Calculated properties

formula, space group, system, theory, result
V4MoAl, P4/mmm, "neutral antisite vanadium on the Al sublattice, 24-atom host supercell", r²SCAN, average DOS within approximately ±0.4 eV of the Fermi level 1.023 states/eV per atom
Sc3As2S, P-3m1, "(10-10) surface, 6.5 Å film", HSE06, work function 3.76 eV